[r²SCAN+rVV10 with HSE06 band edges] Al4CO4 (110) [Cmc2_1]/Si (111) [Fd-3m] stack: ΔEv (Al4CO4 relative to Si) = -1.75 eV, ΔEc (Al4CO4 relative to Si) = 2.34 eV
[r²SCAN+rVV10 with HSE06 band edges] P212121 BaGeO3(001) on P63/mmc MoSe2(0001): ΔEv (BaGeO3 relative to MoSe2) = -1.45 eV, ΔEc (BaGeO3 relative to MoSe2) = 2.66 eV
[r²SCAN+rVV10 with HSE06 band edges] BaBr2 (101) [Pnma]/CaCrO4 (110) [I4_1/amd] stack: ΔEv (BaBr2 relative to CaCrO4) = 1.60 eV, ΔEc (BaBr2 relative to CaCrO4) = 3.23 eV
[r²SCAN+rVV10 with HSE06 band edges] I-42d CuBSe2(110) on C2/m Ga2O3(100): ΔEv (CuBSe2 relative to Ga2O3) = 2.64 eV, ΔEc (CuBSe2 relative to Ga2O3) = 0.813 eV
[r²SCAN+rVV10 with HSE06 band edges] Ba2ZnN2 (110) [I4/mmm]/MgF2 (101) [P4_2/mnm] stack, fit 2: ΔEv (Ba2ZnN2 relative to MgF2) = 6.33 eV, ΔEc (Ba2ZnN2 relative to MgF2) = -2.12 eV
[r²SCAN+rVV10 with HSE06 band edges] SnO (001) [P4/nmm]/HfS2 (0001) [P-3m1] stack: ΔEv (SnO relative to HfS2) = 1.17 eV, ΔEc (SnO relative to HfS2) = -0.430 eV
[r²SCAN+rVV10 with HSE06 band edges] P4/nmm LaCuOS(001) on Fm-3m K2Te(110), fit 2: ΔEv (LaCuOS relative to K2Te) = 0.681 eV, ΔEc (LaCuOS relative to K2Te) = 0.756 eV
[r²SCAN+rVV10 with HSE06 band edges] CuInSe2 (110) [I-42d]/BP (110) [F-43m] stack: ΔEv (CuInSe2 relative to BP) = -0.124 eV, ΔEc (CuInSe2 relative to BP) = -1.33 eV
[r²SCAN+rVV10 with HSE06 band edges] La3TaO7 (001) [Cmcm]/SrTiO3 (110) [Pm-3m] stack: ΔEv (La3TaO7 relative to SrTiO3) = -0.287 eV, ΔEc (La3TaO7 relative to SrTiO3) = 1.31 eV
[r²SCAN+rVV10 with HSE06 band edges] Bi2In4S9 (001) [P2_1/m]/CuInSe2 (110) [I-42d] stack: ΔEv (Bi2In4S9 relative to CuInSe2) = -0.905 eV, ΔEc (Bi2In4S9 relative to CuInSe2) = 0.658 eV
[r²SCAN+rVV10 with HSE06 band edges] BaO (100) [Fm-3m]/LaCuO2 (01-12) [R-3m] stack: ΔEv (BaO relative to LaCuO2) = -0.269 eV, ΔEc (BaO relative to LaCuO2) = -0.859 eV
[r²SCAN+rVV10 with HSE06 band edges] CuGaTe2 (110) [I-42d]/SiO2 (01-11) [P3_221] stack: ΔEv (CuGaTe2 relative to SiO2) = 3.56 eV, ΔEc (CuGaTe2 relative to SiO2) = -3.10 eV
[r²SCAN+rVV10 with HSE06 band edges] CuCl (110) [F-43m]/CuGaSe2 (110) [I-42d] stack: ΔEv (CuCl relative to CuGaSe2) = -0.347 eV, ΔEc (CuCl relative to CuGaSe2) = 0.653 eV
[r²SCAN+rVV10 with HSE06 band edges] PbCl2 (001) [Pnma]/BaCl2 (001) [Pnma] stack: ΔEv (PbCl2 relative to BaCl2) = -0.0797 eV, ΔEc (PbCl2 relative to BaCl2) = -2.07 eV
[r²SCAN+rVV10 with HSE06 band edges] GaP (100) [F-43m]/CaMoO4 (001) [I4_1/a] stack: ΔEv (GaP relative to CaMoO4) = 3.91 eV, ΔEc (GaP relative to CaMoO4) = 1.30 eV
[r²SCAN+rVV10 with HSE06 band edges] ZnSnF6 (11-20) [R-3]/TiO2 (100) [P4_2/mnm] stack: ΔEv (ZnSnF6 relative to TiO2) = -2.68 eV, ΔEc (ZnSnF6 relative to TiO2) = 0.274 eV